Sn2Sb in P-3m1 was studied in r2SCAN+rVV10, where its shear modulus μ equals 25 GPa and its Young's modulus E equals 65 GPa.

Within r2SCAN meta-GGA, Ti3MoC4 in Pm-3m is found to have a ΔEf of -0.76 eV/atom.

CoWTe4 in P6_3/mmc was studied in r2SCAN+rVV10, where its atomic volume equals 24.4 Å³/atom.

Pd2CuZn2Al in P4/mmm was studied in r2SCAN meta-GGA, where its bulk elastic modulus equals 153 GPa.

Within DFT (PBEsol), Au2Si in Fm-3m is found to have a total magnetic moment per atom of 0.00 Bohr magnetons per atom.

Within r2SCAN+U, CuGa2O4 in I41/amd is found to have a total magnetic moment per atom of 0.00 Bohr magnetons per atom.

Within vdW-DF-cx, berndtite (stannic sulfide) in P-3m1 is found to have an atomic volume of 22.7 Å³/atom.

Mg4Ti7VO16 in R-3m (wavelength: 633, thickness: 10) was studied in r2SCAN meta-GGA, where its mean absorption cross section per unit volume of a small sphere in water at wavelengths from 700 to 1350 nm equals 12.5 μm² per μm³ and its mean imaginary relative permittivity ε″ due to interband transitions in the 800–2500 nm range equals 8.7.